With rev-vdW-DF2, we obtain for CH3C(O)CHC(CH2)O on the Ni/Si-terminated (111) surface of NiSi a minimum adsorbate–surface C–Si distance of 2.04 Å, a minimum adsorbate–surface O–Si distance of 1.70 Å, a maximum C–C bond distance in the adsorbate of 1.56 Å and a d_max(C-O) within the adsorbate of 1.46 Å.